First-principles data

orthorhombic Zn2CO4 (Pnma, No. 62) by r2SCAN meta-GGA → magnetization M 0.00 Bohr magnetons per atom